Simulation summary

ordered Si₁.₅Ge₀.₅C (space group Pmn2₁), (100) slab, slab thickness = 4.7 Å / LDA (remark: doubtful: it includes the strain energy of another functional's geometry) / surface energy γ 2.20 J/m^2
PbCdOCl₂ (space group P2₁/c), (010) slab, slab thickness = 12.0 Å / SevenNet-0 (machine-learned potential) / surface energy γ 0.13 J/m^2
MnAl₂Ge (space group Cmcm), (001) slab, slab thickness = 3.9 Å / HSE12 (remark: doubtful: it includes the strain energy of another functional's geometry) / surface energy γ 1.36 J/m^2
BaBi₃ (space group Pm-3m), (311) slab, slab thickness = 6.1 Å / PET-OMAD-S (machine-learned potential) / surface energy γ 0.42 J/m^2
Ta₅Mo₄Co (space group P4/mmm), (110) slab, slab thickness = 6.8 Å / EAM (force field) / surface energy γ 2.15 J/m^2
Ca₃InN₃ (space group P6₃/m), (0001) slab, slab thickness = 10.0 Å / rMS-RPBEl (remark: doubtful: it includes the strain energy of another functional's geometry) / surface energy γ 0.45 J/m^2
LaAgInGa (space group F-43m), (110) slab, slab thickness = 10.0 Å / HSE12+SOC (remark: doubtful: it includes the strain energy of another functional's geometry) / surface energy γ 0.74 J/m^2
TaNb₂Mo₃ (space group P4/mmm), (110) slab, slab thickness = 6.8 Å / PBEsol / surface energy γ 3.01 J/m^2
KBiSSe (space group R3m), (11-20) surface, 6.2 Å film / LDA (remark: doubtful: it includes the strain energy of another functional's geometry) / surface energy γ 0.63 J/m^2
SrCaZnP₂ (space group Cmc2₁), (100) slab, slab thickness = 8.2 Å / MACE-MPA-0+D3(BJ) (machine-learned potential) / surface energy γ 1.25 J/m^2
Zr2N2O (space group I4/mmm), (101) surface, 3.8 Å film / GAM (remark: doubtful: it includes the strain energy of another functional's geometry) / surface energy γ 0.76 J/m^2
ordered Ta₀.₅Nb₀.₅P (space group Pc), (010) slab, slab thickness = 4.7 Å / SCAN+rVV10 (remark: doubtful: it includes the strain energy of another functional's geometry) / surface energy γ 2.32 J/m^2
HfTiMoNi (space group P4mm), (110) slab, slab thickness = 11.2 Å / rev-vdW-DF2 (remark: doubtful: it includes the strain energy of another functional's geometry) / surface energy γ 2.32 J/m^2
Sc₂Au₆In (space group C2/m), (010) slab, slab thickness = 15.0 Å / MACE-MPA-0 (machine-learned potential) / surface energy γ 0.87 J/m^2
HgGaSbTe (space group R3m), (11-20) slab, slab thickness = 11.1 Å / N12-SX (remark: doubtful: it includes the strain energy of another functional's geometry) / surface energy γ 0.26 J/m^2
Fe3Co2Pt (space group P-3m1), (10-10) surface, 14.0 Å film / PBEsol (remark: doubtful: the cells may differ in a second way, such as a distortion that only some of them made, so their differences needn't come from the stated change) / surface energy γ 2.29 J/m^2
Y2FeNiGe4 (space group Amm2), (010) surface, 8.2 Å film / r2SCAN (remark: doubtful: the cells may differ in a second way, such as a distortion that only some of them made, so their differences needn't come from the stated change) / surface energy γ 1.33 J/m^2
Mg₃Ru (space group I4/mmm), (100) slab, slab thickness = 4.1 Å / r2SCAN / surface energy γ 0.90 J/m^2
BeZn4S5 (space group R3m), (11-20) surface, 7.4 Å film / GAM (remark: doubtful: it includes the strain energy of another functional's geometry) / surface energy γ 0.34 J/m^2
inverse Heusler Fe₂CoAl, (110) slab, slab thickness = 8.0 Å / PET-OMat-S (machine-learned potential) / surface energy γ 2.24 J/m^2
ordered Sr₀.₃₇₅Ca₀.₆₂₅ (space group R-3m), (11-20) slab, slab thickness = 4.0 Å / HSE06 (remark: doubtful: it includes the strain energy of another functional's geometry) / surface energy γ 0.47 J/m^2
Ti₂Pd₃ (space group Cmcm), (110) slab, slab thickness = 8.9 Å / PBEsol / surface energy γ 1.96 J/m^2
V₂WRh (space group P4/mmm), (110) slab, slab thickness = 8.6 Å / SevenNet-0 (machine-learned potential) / surface energy γ 2.47 J/m^2
Sc₅Ir₄Ga (space group P4/mmm), (110) slab, slab thickness = 4.5 Å / SG4 (remark: doubtful: it includes the strain energy of another functional's geometry) / surface energy γ 1.72 J/m^2
Zr₂Ta₃C₅ (space group I4/mmm), (001) slab, slab thickness = 11.3 Å / PBEsol / surface energy γ 1.77 J/m^2
Cs2IrFCl5 (space group I4mm), (100) surface, 7.1 Å film / SevenNet-0 (machine-learned potential) / surface energy γ 0.08 J/m^2
BaAgGaGe₂ (space group I-4m2), (100) slab, slab thickness = 9.2 Å / PBEsol / surface energy γ 0.71 J/m^2
BaNiGa2 (space group R-3m), (10-10) surface, 3.6 Å film / HSE06 (remark: doubtful: it includes the strain energy of another functional's geometry) / surface energy γ 0.97 J/m^2
TiMo₃ (space group P2₁/m), (010) slab, slab thickness = 8.8 Å / vdW-DF2 (remark: doubtful: it includes the strain energy of another functional's geometry) / surface energy γ 2.13 J/m^2
Zr₂PtSi₂ (space group P4/mbm), (100) slab, slab thickness = 9.5 Å / HISS+SOC (remark: doubtful: it includes the strain energy of another functional's geometry) / surface energy γ 2.12 J/m^2
Sc₅CoAg₄ (space group P4/mmm), (110) slab, slab thickness = 9.2 Å / PBEsol / surface energy γ 1.28 J/m^2
V₃CoNi₂ (space group P4/mmm), (110) slab, slab thickness = 5.3 Å / PET-OMat-S (machine-learned potential) / surface energy γ 2.69 J/m^2